PET-OMAD-S+D3(BJ) (machine-learned potential) predicts that KAlTe2 [I-42d] (remark: doubtful: it relaxed to a cell whose proportions differ from the given one's by over 8%) has a minimum optical phonon frequency ω$_{min}$ at the Γ point (imaginary modes negative) of 26.19 cm-1.

PET-OMat-S (machine-learned potential) predicts that ZrTiGe$_{2}$O$_{8}$ [Immm] has a minimum optical phonon frequency ω$_{min}$ at the Γ point (imaginary modes negative) of 48.65 cm-1.

PBEsol gives HfV$_{2}$C$_{2}$ [R$\bar{3}$m] a minimum optical phonon frequency ω$_{min}$ at the Γ point (imaginary modes negative) of 149.4 cm-1.

r2SCAN gives cadmium selenide [P4$_{2}$/mnm] a minimum optical phonon frequency ω$_{min}$ at the Γ point (imaginary modes negative) of 11.62 cm-1.

PET-OMAD-S (machine-learned potential) predicts that Hf$_{4}$AlSnC$_{2}$ [P$\bar{6}$m2] has a minimum optical phonon frequency ω$_{min}$ at the Γ point (imaginary modes negative) of 48.84 cm-1.

HISS gives TaAlCu4 [F-43m] a minimum optical phonon frequency ω$_{min}$ at the Γ point (imaginary modes negative) of 67.53 cm-1.

HSE06 predicts that Mo$_{3}$Rh$_{2}$Ni [P$\bar{6}$m2] has a minimum optical phonon frequency ω$_{min}$ at the Γ point (imaginary modes negative) of 68.91 cm-1.

r2SCAN predicts that Al2InGaN4 [Amm2] has a minimum optical phonon frequency ω$_{min}$ at the Γ point (imaginary modes negative) of 115.5 cm-1.

LDA gives MgSc2Hf [P4/mmm] a minimum optical phonon frequency ω$_{min}$ at the Γ point (imaginary modes negative) of 131.2 cm-1.

r2SCAN gives η-AuSn$_{4}$ [Ccce] (+1.6% [001] uniaxial strain, lateral dimensions fixed) a minimum optical phonon frequency ω$_{min}$ at the Γ point (imaginary modes negative) of 30.80 cm-1.

PET-MAD-S 1.6 (machine-learned potential) gives Sc$_{2}$InAlN$_{4}$ [C2/m] a minimum optical phonon frequency ω$_{min}$ at the Γ point (imaginary modes negative) of 167.9 cm-1.

PBEsol predicts that β-sodium disulfide has a minimum optical phonon frequency ω$_{min}$ at the Γ point (imaginary modes negative) of 64.66 cm-1, a κ$_{l}$,avg (300 K) of 1.627 W m⁻¹ K⁻¹, a κ$_{L}$ (⊥ c, 300 K) of 1.874 W m⁻¹ K⁻¹, a phonon thermal conductivity along the c-axis at 300 K of 1.134 W m⁻¹ K⁻¹ and a lattice thermal conductivity (κ$_{xx}$ + κ$_{yy}$ + κ$_{zz}$)/3 at 300 K with one isotope per element of 1.629 W m⁻¹ K⁻¹.

PBEsol predicts that Ti$_{2}$NbSn [Ama2] has a minimum optical phonon frequency ω$_{min}$ at the Γ point (imaginary modes negative) of 85.49 cm-1.

PBEsol predicts that calcium metavanadate [C2/m] has a minimum optical phonon frequency ω$_{min}$ at the Γ point (imaginary modes negative) of 82.36 cm-1.

PET-MAD-S 1.6 (machine-learned potential) gives RuPt3 [Cmmm] a minimum optical phonon frequency ω$_{min}$ at the Γ point (imaginary modes negative) of 87.80 cm-1.

MACE-MPA-0 (machine-learned potential) predicts that GeHf$_{2}$C$_{3}$ [P3m1] has a minimum optical phonon frequency ω$_{min}$ at the Γ point (imaginary modes negative) of 24.81 cm-1.

r2SCAN gives CrVCoSi [F$\bar{4}$3m] a minimum optical phonon frequency ω$_{min}$ at the Γ point (imaginary modes negative) of 244.7 cm-1.

PBEsol predicts that NbVRuC [P$\bar{3}$m1] has a minimum optical phonon frequency ω$_{min}$ at the Γ point (imaginary modes negative) of 49.54 cm-1, a phonon resistivity ρ$_{ph}$ perpendicular to c at T = 300 K of 35.99 μΩ·cm, a c-axis ρ$_{e}$-ph at 300 K of 70.51 μΩ·cm, an EPC constant λ of 0.787 and a mean free path l$_{e}$ of conduction electrons at 300 K of 2.270 nm.

PBEsol predicts that AgCu$_{2}$Zn$_{4}$ [I4/mmm] has a minimum optical phonon frequency ω$_{min}$ at the Γ point (imaginary modes negative) of 47.38 cm-1.

r2SCAN predicts that MoRu4Co [R3] (+1.6% biaxial strain in the (0001) plane) has a minimum optical phonon frequency ω$_{min}$ at the Γ point (imaginary modes negative) of 140.8 cm-1.

PET-OMat-S (machine-learned potential) gives Ni$_{2}$CuAl [I4/mmm] (biaxially strained by +0.5% in the (001) plane) a minimum optical phonon frequency ω$_{min}$ at the Γ point (imaginary modes negative) of 186.8 cm-1.

r2SCAN gives OsPt$_{2}$ [P$\bar{3}$m1] a minimum optical phonon frequency ω$_{min}$ at the Γ point (imaginary modes negative) of 78.11 cm-1, a phonon resistivity ρ$_{ph}$ perpendicular to c at T = 300 K of 12.11 μΩ·cm, a c-axis ρ$_{e}$-ph at 300 K of 16.00 μΩ·cm, an EPC constant λ of 0.702 and a mean free path l$_{e}$ of conduction electrons at 300 K of 4.849 nm.

GFN1-xTB (tight binding) predicts that TiRh7 [Fm-3m] has a minimum optical phonon frequency ω$_{min}$ at the Γ point (imaginary modes negative) of 104.1 cm-1.

LDA predicts that Sc$_{3}$CuO [Pm$\bar{3}$m] has a minimum optical phonon frequency ω$_{min}$ at the Γ point (imaginary modes negative) of 120.8 cm-1.